Calculated properties

With r2SCAN+rVV10, we obtain for wolframite InO₄Ta an electron band mass of 1.14 m_0.
With HSE06 with spin-orbit coupling where it matters, over all directions, we obtain for ZrSn2O6 (P42/mnm) an electron band mass of 0.37 m_0.
Calculations on Bi2GeS4 (R-3m) with r2SCAN, over all directions yield an electron band mass of 0.27 m_0.
With HSE06 with spin-orbit coupling where it matters, over all directions, we obtain for Y2Ga3Al3(BO3)8 (P1) an electron band mass of 1.74 m_0.
With r2SCAN, without spin-orbit coupling, over all directions, we obtain for Ag2MgSiS4 (I-42m) an electron band mass of 0.27 m_0.
Calculations on α-PbO2-type GeO2 (Pbcn) with r2SCAN, without spin-orbit coupling, over all directions yield an electron band mass of 0.25 m_0.
Calculations on BiS₆Sc₃ (Pnma, orthorhombic) with r2SCAN+rVV10, without spin-orbit coupling, over all directions yield an electron band mass of 2.09 m_0.
With HSE06 with spin-orbit coupling where it matters, over all directions, we obtain for N₂SrTh (R-3m, rhombohedral) an electron band mass of 0.43 m_0.
With HSE06 with spin-orbit coupling where it matters, over all directions, we obtain for Ge₃Mg₂O₈ (R-3m, rhombohedral) an electron band mass of 0.33 m_0.
With HSE06 with spin-orbit coupling where it matters, over all directions, we obtain for Ge₂HfO₆ (C2/c, monoclinic) an electron band mass of 0.54 m_0.
With r2SCAN+rVV10, without spin-orbit coupling, over all directions, we obtain for tetragonal BaO₃Ti (P4mm, tetragonal) an electron band mass of 0.70 m_0. When it is measured, the electron mass is 6.5 m_e (n-type).
With DFT (r2SCAN), we obtain for HfIn₂S₃ (P2₁/m, monoclinic) an electron band mass of 0.36 m_0.
Calculations on RaGe2O5 (Cmce) with HSE06 with spin-orbit coupling where it matters, over all directions yield an electron band mass of 0.31 m_0.
Calculations on Zn3ScGaO6 (R3m) with HSE06 with spin-orbit coupling where it matters, over all directions yield an electron band mass of 0.36 m_0.
With r2SCAN, without spin-orbit coupling, over all directions, we obtain for orthorhombic CaO₃Ti an electron band mass of 0.88 m_0.
Calculations on ordered Mg₀.₅Cd₀.₂₅Zn₀.₂₅S (I-42m, tetragonal) with r2SCAN, without spin-orbit coupling, over all directions yield an electron band mass of 0.25 m_0.